GGA-PBE gives Hg6SSe5 [P3m1] a volumetric mass density of 7.465 g/cm^3, a mean nearest-neighbor separation of 2.685 Å, a lattice parameter a of 4.402 Å, a c-axis length of 21.62 Å and a ⟨dNN⟩ (Hg site, 4-fold coordination) of 2.698 Å.